{"formula": "Nb12Al5SiC6", "sg": "P-62m", "xc": "r²SCAN", "V/N [Å3/atom]": 14.4}
{"formula": "Al2Ge2O7", "sg": "No. 15", "xc": "a search for surface states (r2SCAN)", "remark": "may differ on a face or cut of like energy", "surface band gap (semilocal DFT) [eV]": 4.19}
{"formula": "Gd3LuPa4O16", "sg": "No. 115", "xc": "r²SCAN", "V/N [Å3/atom]": 13.0}
{"formula": "WSb6O12", "sg": "No. 148", "xc": "r²SCAN", "magnetic moment per atom [Bohr magnetons per atom]": 0.00}